{"compound": "TiS₂ (titanium(IV) sulfide)", "space_group": "P3̄m1", "method": "HSE06", "calculated E_g (direct) [eV]": 1.19}
{"compound": "Mg₃Ti₂B₁₀", "space_group": "P6/mmm", "method": "r2SCAN", "ΔH_f [eV/atom]": -0.55}
{"compound": "Nb₃SbS₆", "space_group": "Cm", "method": "r2SCAN", "volumetric mass density [g/cm³]": 4.83, "cohesive energy per atom [eV/atom]": 5.03}
{"compound": "InOCl (indium oxychloride)", "space_group": "Pmmn", "method": "the Bethe-Salpeter equation (on r2SCAN's bands)", "BSE-calculated electron–hole binding energy of the lowest-lying spin-singlet exciton [eV]": 0.462, "energy offset ΔE of the lowest optically bright exciton from the lowest singlet state [meV]": 0.000, "total oscillator strength per unit volume of the lowest-energy bright exciton [per nm³]": 0.23, "f_osc (first bright exciton, optimal polarization) [per nm³]": 0.7, "exciton singlet–triplet splitting [meV]": 75.9}
{"compound": "LiSb₂Te", "space_group": "P3̄m1", "method": "r2SCAN", "photon-energy span of the optically clear window above the lowest-lying plasmon mode [eV]": 0.00, "energy width of the hyperbolic regime [eV]": 0.00, "chroma in the L*a*b* color space": 1, "L* colour parameter": 96, "a* (redness/greenness)": 0.00, "CIE 1976 colour parameter b*": 1}
{"compound": "Rh₂IrSn₃", "space_group": "Amm2", "method": "r2SCAN", "volumetric mass density [g/cm³]": 10.64, "decomposition energy ΔE_d (compound minus competing phases) [meV atom⁻¹]": -1, "cohesive energy per atom [eV/atom]": 5.04, "DOS(E_F) [per eV per atom]": 0.21}
{"compound": "Th₂Pd₂Se", "space_group": "I4/mmm", "system": "wavelength: 633, thickness: 10", "method": "r2SCAN+rVV10, from the optical spectrum", "plasma frequency of the conduction electrons [eV]": 3.74}
{"compound": "LiPtZnAl", "space_group": "F4̄3m", "method": "r2SCAN", "ΔH_f [eV/atom]": -0.73}
{"compound": "K₂AuScI₆", "space_group": "P4/mmm", "method": "r2SCAN+rVV10", "m*_DOS,e [m_0]": 0.28, "m*_e along the lightest axis [m_0]": 0.26, "maximum directional electron effective mass [m_0]": 0.32, "interband spacing to the next-higher band at the electron band edge [eV]": 0.85, "valence-band DOS effective mass [m_0]": 1.16, "hole effective mass in the lightest direction [m_0]": 0.54}
{"compound": "RbBeB₃N₄", "space_group": "Pmm2", "method": "r2SCAN", "magnetization M [μ_B/atom]": 0.00}
{"compound": "Ba₂N (dibarium nitride)", "space_group": "R3̄m", "method": "r2SCAN", "minimum over directions of the r2SCAN phonon-limited resistivity ρ at 300 K [uOhm cm]": 48.94, "ratio of the largest to the smallest principal resistivity calculated with r2SCAN": 21.76, "ρ_ph(77 K) from Ziman's formula with r2SCAN [uOhm cm]": 11.11, "temperature coefficient of the phonon-limited resistivity at 300 K in r2SCAN [% per K]": 0.37, "τ_Drude(300 K) [fs]": 15.1, "plasma energy ħω_p (r2SCAN) [eV]": 2.13}
{"compound": "Hf₃ZrHg₅", "space_group": "I4mm", "method": "r2SCAN+rVV10", "remark": "the magnetic order is undecided", "magnetization M [μ_B/atom]": 0.18}